Calculated properties

TiK2N2 (P-3m1, trigonal) / LDA / elastic constant C33 38.15 GPa / elastic constant C44 0.42 GPa / Poisson's ratio (Hill average) 0.321
SnSb4Se7 (P-3m1) / BEEF-vdW / elastic constant C33 9.91 GPa / elastic constant C44 5.74 GPa / Poisson's ratio (Hill average) 0.213